DFT results

Calculations on atomic N adsorbed on bare WC(0001), ending in W (coverage 1.14 per nm²) with rev-vdW-DF2 yield a minimum N-W distance between adsorbate N and surface W of 2.00 Å.